Simulation summary

Within r2SCAN, ordered Hf0.125Zr0.875 (space group P-6m2) is found to have a shear modulus of 43 GPa and an elastic modulus of 113 GPa.

GeTeS (space group P21/c) was studied in r2SCAN+rVV10, where its shear modulus equals 11 GPa and its elastic modulus equals 28 GPa.

Within r2SCAN+rVV10, Nb2CAs MAX phase (space group P63/mmc) is found to have a shear modulus of 134 GPa and an elastic modulus of 333 GPa.

Within r2SCAN+rVV10, Sb3Te2 (space group P-3m1) is found to have a shear modulus of 23 GPa and an elastic modulus of 57 GPa.

Si3As4 (space group P-43m) was studied in r2SCAN, where its shear modulus equals 46 GPa and its elastic modulus equals 113 GPa.

wurtzite CdSe was studied in r2SCAN+rVV10, where its shear modulus equals 14 GPa and its elastic modulus equals 39 GPa. Experimentally, it has a shear modulus of 15.3 GPa and a Young's modulus of 42 GPa.

Within r2SCAN, Sn3Mg2O8 (space group P4332) is found to have a shear modulus of 53 GPa and an elastic modulus of 136 GPa.

Within r2SCAN, InAg6Li3 (space group P21/m) is found to have a shear modulus of 20 GPa and an elastic modulus of 55 GPa.

Within r2SCAN, La3BiO6 (space group P21/c) is found to have a shear modulus of 24 GPa and an elastic modulus of 62 GPa.

Within r2SCAN+U, NbCrBa2O6 (space group P63/mmc) is found to have a shear modulus of 91 GPa and an elastic modulus of 228 GPa.

HfMoP (space group P-62m) was studied in r2SCAN+rVV10, where its shear modulus equals 132 GPa and its elastic modulus equals 330 GPa.

BiTh3Te2 (space group P4/mmm) was studied in r2SCAN+rVV10, where its shear modulus equals 55 GPa and its elastic modulus equals 136 GPa.

Zr2Se3 (space group C2/m) was studied in r2SCAN, where its shear modulus equals 42 GPa and its elastic modulus equals 106 GPa.

MoCoTeO6 (space group P21212) was studied in r2SCAN+U+rVV10, where its shear modulus equals 36 GPa and its elastic modulus equals 92 GPa.

YSb3Te6 (space group P21/m) was studied in r2SCAN+rVV10, where its shear modulus equals 12 GPa and its elastic modulus equals 32 GPa.

Within r2SCAN+U, Cu8Fe2O21P4 (space group C2) is found to have a shear modulus of 54 GPa and an elastic modulus of 140 GPa.

Ba2GaGeN (space group P21/m) was studied in r2SCAN+rVV10, where its shear modulus equals 26 GPa and its elastic modulus equals 65 GPa.

Within r2SCAN, Pt5Mn (space group P4/mmm) is found to have a shear modulus of 85 GPa and an elastic modulus of 228 GPa.

BiMgK (space group P4/nmm) was studied in r2SCAN, where its shear modulus equals 14 GPa and its elastic modulus equals 36 GPa.

BeCN2 (space group I-4m2) was studied in r2SCAN+rVV10, where its shear modulus equals 37 GPa and its elastic modulus equals 102 GPa.

Within r2SCAN, ordered TiGa1.5Al0.5 (space group Cmmm) is found to have a shear modulus of 78 GPa and an elastic modulus of 192 GPa.

FeMnB (space group C2/m) was studied in r2SCAN, where its shear modulus equals 135 GPa and its elastic modulus equals 324 GPa.

MgZn2Se3 (space group Cc) was studied in r2SCAN, where its shear modulus equals 25 GPa and its elastic modulus equals 65 GPa.

MgSr2Li4Si2N6 (space group C2/m) was studied in r2SCAN, where its shear modulus equals 74 GPa and its elastic modulus equals 176 GPa.